NbSnTe<sub>2</sub> (#187); r2SCAN+rVV10; bulk modulus 53 GPa
VKP<sub>2</sub>O<sub>7</sub> (#14); r2SCAN+U; bulk modulus 56 GPa
AlPdMg<sub>2</sub> (#194); r²SCAN; bulk modulus 81 GPa
Ga<sub>4</sub>Cu<sub>2</sub>Pd<sub>3</sub> (#12); r²SCAN; bulk modulus 139 GPa
Sn<sub>3</sub>Ag<sub>4</sub>MgSr<sub>2</sub> (#115); r²SCAN; bulk modulus 55 GPa
AlCuSc (#189); r²SCAN; bulk modulus 105 GPa
Ti3Nb3Sb2 (Pmm2); r²SCAN; bulk modulus 147 GPa
AuRuY<sub>2</sub> (#225); r²SCAN; bulk modulus 108 GPa